Simulation summary

second transition state for V–O bond cleavage in VO(OH)2-OVO(OH)2 (V2O5 cluster model) by HF in aqueous solution, 3 further explicit waters, etchant at 1 mol/L, a path on which the metal first binds the new group; at this point: H transfer / ωB97M-V/SMD//B3LYP-D4 / Wiberg bond order between the central V and the leaving O: 0.62 / intrinsic atomic orbital (IAO) charge on the V center: 1.50 e / IAO charge on the leaving O: -0.80 e